DFT results

cubic Laves phase LuAl2 (space group Fd-3m) by DFT (r2SCAN) → intrinsic resistivity at 300 K 21 μΩ·cm
half-Heusler TaFeSb (space group F-43m) by TPSS → single-crystal elastic constant C44 80.05 GPa, Voigt-Reuss-Hill Poisson ratio ν_VRH 0.284, isotropic aggregate VP 5.215 km/s, transverse sound velocity vt of the polycrystalline aggregate 2.864 km/s, elastic Debye temperature θD 368.0 K
Li2MgPb (space group Fm-3m, no. 225) by DFT (LDA) → bulk modulus K 35 GPa
alpha-zirconium (space group P6_3/mmc, no. 194) by DFT-PBEsol → intrinsic resistivity at 300 K 50 μΩ·cm [measured: resistivity 42.4 μΩ cm (hcp)]